Calculated properties

When a layer of atomic N on the Mo/Si-terminated tetragonal MoSi2(110) surface (9.3 at./nm² of N) is calculated with r2SCAN+rVV10 on rescaled rev-vdW-DF2 geometries (remark: the same calculation in rev-vdW-DF2 missed its lab check on pure metals; the layer reconstructs the surface, and other reconstructions may be lower; metastable, as a structure with another adatom moved lies lower), the E$_{ads}$ per N atom vs. gas-phase NH$_{3}$ − (3/2) H$_{2}$, negative when exothermic is 0.28 eV.

We ran RPBE on rescaled rev-vdW-DF2 geometries on a layer of atomic N on the Mo(100) surface (5.0 N atoms/nm²) (remark: the same calculation in rev-vdW-DF2 missed its lab check on pure metals) and found that its E$_{ads}$ per N atom vs. gas-phase NH$_{3}$ − (3/2) H$_{2}$, negative when exothermic is -1.20 eV.